First-principles data

| formula | case | theory | remark | Vineyard hopping prefactor ν across [111̄] [THz] |
|---|---|---|---|---|
| empty W site on the Si-terminated C11b WSi₂(112) surface | top atoms shifted to the lowest form found in the cut's own cell | DFT (r2SCAN) | not checked against measurements; its lowest form is Si vacancy plus W vacancy plus Si adatom; a lower path may exist; may depend on the cell's size; this form of the face wouldn't be stable in equilibrium; an unusually large prefactor, for which the harmonic approximation is untested | 3600 |